Computed values

compound & symmetry & case & method & remark & result \\
\hline
α-quartz SiO2 & - & Au incorporated on the Si sublattice (Au_Si), M_tot = 0 μ_B at q = -1, M_tot = 1 μ_B at q = -2 & r2SCAN & a lower electronic state was found; one vibration describes it poorly; such values missed their lab check & Huang–Rhys factor on the q = -1 potential energy surface, starting from the q = -2 structure 74; effective phonon frequency ħΩ for charge state -1 in the -1/-2 configuration coordinate diagram 19 meV; Huang–Rhys factor on the q = -2 potential energy surface, starting from the q = -1 structure 100; effective phonon frequency ħΩ for charge state -2 in the -1/-2 configuration coordinate diagram 18 meV; emission bandwidth at 0 K for hole capture by a center of charge -2 0.49 eV \\
monoclinic HfO2 & P21/c & vacancy of Hf, net spin 0 μB at charge 0 and 1 μB at charge -1 & HISS & a lower electronic state was found; one vibration describes it poorly; such values missed their lab check & Huang–Rhys factor on the q = 0 potential energy surface, starting from the q = -1 structure 39; effective phonon frequency ħΩ for charge state 0 in the 0/-1 configuration coordinate diagram 73 meV; Huang–Rhys factor on the q = -1 potential energy surface, starting from the q = 0 structure 140; effective phonon frequency ħΩ for charge state -1 in the 0/-1 configuration coordinate diagram 30 meV \\